| formula | case | method | remark | post-reaction IR intensity summed over their stretching modes, with the field perpendicular to the surface [km/mol] |
|---|---|---|---|---|
| hydroxylated α-cristobalite SiO2(101) (single silanols, 4.9 OH/nm²) | those unreacted O-H bonds that were held in place (3 per cell) around the step O-SiMe3* + ZrCl4 → O-ZrCl3* + SiMe3Cl (earlier: SiMe3(NMe2) binds at O-H and loses NMe2 as HNMe2), 1.6 nm² surface cell | finite-field PBEsol | not checked against measurements; the product may have lower forms; each bond is taken as a local mode | 30 |